Computed values

The (0 1 0) facet of RuTaTi4 [C2/m] (8.9 Å thin film) was studied in hybrid DFT (HSE06), where its work function equals 4.58 eV.
Within DFT (LDA), the (1 1 1) facet of NNi6Pd2 [Fm-3m] (16.9 Å thin film) is found to have a work function of 5.53 eV.
Within DFT (PBEsol), the (1 1 0) facet of N3O2Ti8 [C2/m] (5.0 Å thin film) is found to have a work function of 3.57 eV.
The (1 0 0) facet of AlCa6Zn [I4/mmm] (5.3 Å thin film) was studied in WC, where its work function equals 1.88 eV.
Within DFT (r2SCAN), a film, in (010) orientation, of AsScTe (~8 Å thick, indexed on the ordered crystal's axes, outermost As replaced by Bi) is found to have a work function of 4.50 eV.
Within hybrid DFT (HSE06), S_Se in a sheet of SeSn2Te2 (1/7 substitution) is found to have a work function of 4.91 eV.
Within rev-vdW-DF2, a film, in (11-20) orientation, of AsBaPd (t ≈ 9 Å, outermost Pd atoms replaced with Pt) is found to have a work function of 3.51 eV.
Within rMS-RPBEl, the (001) surface of CaRu4Sn6 [I-42m] (14.7 Å film) is found to have a work function of 4.46 eV.
Within r2SCAN+D4, the (1 0 0) facet of Al4Ca [I4/mmm] (6.4 Å thin film) is found to have a work function of 4.15 eV.
Within hybrid DFT (HSE06), a (10-10) film of Mg3RhCu2In3 (about 13 Å thick (on the ordered crystal's own axes), with Ga for the outermost In) is found to have a work function of 3.78 eV.
Within r2SCAN+rVV10, the (0001) surface of W3Mo2 [R-3m] (13.6 Å film) is found to have a work function of 4.35 eV.
Within DFT (PBEsol), the (11-20) surface of LuScO2 [R-3m] (5.2 Å film) is found to have a work function of 2.92 eV.